amorphous InGaZnO4 (cooled at 270 K/ps), O atom (bonded to 1 Ga and 3 Zn; 3.00 Å from the defect) at an O vacancy holding one H (charge +1; as H on metal; the missing O was bonded to 2 In and 2 Zn; nearest metals Zn at 2.0 Å, Zn at 2.0 Å, In at 2.1 Å, Zn at 3.2 Å and Ga at 3.3 Å)
functional: DFT (r2SCAN)
remark: not checked against measurements; a learned potential made the glass; includes a lasting rearrangement of the glass; without the cell's charged background, about 0.2 eV higher per unit of positive charge; with the core hole its sign may differ
ΔEB(O 1s, initial state) with respect to the pristine-film O average: -0.09 eV
initial-state O 1s core-level binding energy shift relative to the same atom in the defect-free structure: -0.04 eV